Task: estimate the DFT (r2SCAN) result for RbIrPoO6 [P312].
Answer: sizes of spin moments (with spin-orbit coupling, Ir) 0.80 μB

Q: What does DFT (r2SCAN) give for Ac2CuIrO8 [P-1]?
A: The sizes of spin moments (with spin-orbit coupling, Ir) is 0.56 μB.

Task: estimate the DFT (r2SCAN) result for SrBi2PuO8 [Cmmm, orthorhombic].
Answer: sizes of spin moments (with spin-orbit coupling, Pu) 1.16 μB

Task: estimate the DFT (r2SCAN) result for GdCuSn [P63mc, hexagonal].
Answer: sizes of spin moments (with spin-orbit coupling, Gd) 7.08 μB